LAK on r²SCAN+rVV10 geometries gives HfS2 (P-3m1) with As on 2.08% of the S sites (6.2×10²⁰ cm⁻³) (bulk layered crystal, periodic array of neutral dopants, at the undoped r2SCAN+rVV10 lattice, no spin-orbit coupling) (remark: not checked against measurements) a shift of the conduction band edge on doping (aligned at the host's cores) of 0.017 eV, a spectral weight kept by the conduction band edge of 99 %, a share of the conduction band edge on As of 0.3 % and a spin splitting of the conduction band edge (minority minus majority) of 0.010 eV. TASK on r²SCAN+rVV10 geometries gives hexagonal WSe2 (2H, P63/mmc) with 12.5% Ti occupancy of the W site (2.0×10²¹ Ti atoms/cm³) (layered bulk, neutral dopants in a periodic supercell, undoped r2SCAN+rVV10 lattice parameters, without SOC) (remark: not checked against measurements; its carriers are neither clearly free nor bound) a shift of the conduction band edge on doping (aligned at the host's cores) of 0.126 eV, a spectral weight kept by the conduction band edge of 93 % and a share of the conduction band edge on Ti of 5.1 %.